{"formula": "underdense amorphous InGaZnO4 of density 5.24 g/cm³", "case": "O atom (neighbours Ga at 1.87 Å (which has 5 O), Zn at 1.96 Å (4 O), In at 2.10 Å (5 O)), defect-free, quenched sample 4, 1 eV broadening, energy scale calibrated to ZnO's measured peak", "xc": "r²SCAN with half a core hole", "remark": "such values missed their lab check; a learned potential made the glass", "onset of the O K-edge absorption (where the cross-section reaches 0.25 Mb) [eV]": 531.64, "centroid of the O K-edge absorption (over 528 to 548 eV) [eV]": 538.89, "peak energy of the O K-edge absorption (1st of 3 peaks) [eV]": 535.5, "peak energy of the O K-edge absorption (2nd of 3 peaks) [eV]": 538.8, "peak energy of the O K-edge absorption (3rd of 3 peaks) [eV]": 542.6}